According to DFT-PBEsol, calcium nickel nitride (CaNiN) (space group P4/mmm) has a magnetic moment of 0.0 μ_B/atom.
According to r2SCAN+rVV10, KGeBrF<sub>2</sub> (space group Pnma) has a magnetic moment of 0.0 μ_B/atom.
At the r2SCAN+rVV10 level, HfGeTe3 (space group P21/m) shows a magnetic moment of 0.0 μ_B/atom.
According to r2SCAN+rVV10, NaNbNF<sub>3</sub> (space group Cmc2<sub>1</sub>) has a magnetic moment of 0.0 μ_B/atom.
At the r2SCAN+rVV10 level, Na3AgBi4 (space group P4/mmm) shows a magnetic moment of 0.0 μ_B/atom.
At the DFT (r2SCAN) level, intermetallic Na<sub>2</sub>SrCdBi<sub>2</sub> (space group Pmc2<sub>1</sub>) shows a magnetic moment of 0.0 μ_B/atom.
According to r2SCAN+rVV10, hexagonal LiZnSb (space group P63mc) has a magnetic moment of 0.0 μ_B/atom.
At the r2SCAN+rVV10 level, hafnium beryllium boride (HfBeB) (space group P6<sub>3</sub>/mmc) shows a magnetic moment of 0.0 μ_B/atom.
According to DFT (r2SCAN), Nb<sub>5</sub>B<sub>8</sub>F<sub>2</sub> (space group R-3m) has a magnetic moment of 0.0 μ_B/atom.
According to DFT (r2SCAN), intermetallic SrRh<sub>2</sub> (space group Fd-3m) has a magnetic moment of 0.2 μ_B/atom.
According to DFT (r2SCAN), cesium calcium tin fluoride (Cs<sub>2</sub>CaSnF<sub>6</sub>) (space group Fm-3m) has a magnetic moment of 0.0 μ_B/atom.
At the DFT (r2SCAN) level, MgRhTe (space group F-43m) shows a magnetic moment of 0.0 μ_B/atom.
According to DFT (r2SCAN), YCd<sub>2</sub>SbO<sub>6</sub> (space group R3) has a magnetic moment of 0.0 μ_B/atom.
According to hybrid DFT (HSE06), cadmium beryllium oxide (Cd<sub>2</sub>BeO<sub>3</sub>) (space group Cmc2<sub>1</sub>) has a magnetic moment of 0.0 μ_B/atom.
According to r2SCAN+rVV10, SrCd2Al2 (space group I4/mmm) has a magnetic moment of 0.0 μ_B/atom.
At the DFT-PBE level, CuGeAs (space group P2<sub>1</sub>3) shows a magnetic moment of 0.0 μ_B/atom.